Computed values

| Compound | Symmetry | Case | Theory | Result |
|---|---|---|---|---|
| Ca4Ag3Bi | R-3m | - | PBEsol | formation energy from the elements -0.45 eV atom⁻¹ |
| Ga6NiLa2 | Fm-3m | (111) slab, film 20.4 angstroms in thickness | r2SCAN | WF 3.96 eV |
| V4PS8 | F-43m | neutral V-on-S antisite (4-fold site), 26-atom cell | PBEsol | mean outward displacement of first-shell atoms from the defect site -0.017 Å; displacement d_max of the most displaced host atom 0.293 Å |
| CsFrTeCl6 | F-43m | - | r2SCAN | conduction-band effective mass 0.69 m_0 |